Calculated properties

Calculations on orthorhombic YNiC2 (space group No. 38) with revTPSS yield a density of states within about 0.2 eV of the Fermi energy of 0.317 states/eV per atom and an average band velocity magnitude at EF of 3.576 10⁵ m/s.

Calculations on In4AlN2Sb3 (space group R3m) (on the lattice of In4AlN2As3) with DFT-LDA (remark: doubtful) yield a density of states within about 0.2 eV of the Fermi energy of 0.238 states/eV per atom.

Calculations on rhombohedral Mg2InN (space group No. 166) with HSE03 yield a density of states within about 0.2 eV of the Fermi energy of 0.181 states/eV per atom and an average band velocity magnitude at EF of 6.105 10⁵ m/s.

With PBEsol+D3(BJ), we obtain for Cu2SnS3 (space group Imm2) (+2% biaxial strain in the (001) plane) a density of states within about 0.2 eV of the Fermi energy of 0.077 states/eV per atom.